r²SCAN run on silicon substituted for nickel at the (011) twin boundary in MnP-structured NiSi, antisite areal density 1/0.66 nm⁻² (remark: not checked against measurements) finished: E_seg at the most stable segregation site, relative to a substitutional site in bulk NiSi (negative if bound) = -0.37 eV